crystal & space group & case & functional & remark & electronic density of states near the Fermi level (within about 0.2 eV) [states/eV per atom] & mean Fermi speed [10⁵ m/s] & spin polarisation near the Fermi level [%] & max. atomic spin moment ms [Bohr magnetons] & E(ε) − E(0) [meV per atom] & average in-plane stress (tensile positive) [GPa] \\
\hline
Cr2FeAl & Pmmm & +2.4% biaxial strain in the (001) plane & SCAN+rVV10 & doubtful & 0.482 & 2.983 & -57.39 & 2.827 & 5.406 & 1.756 \\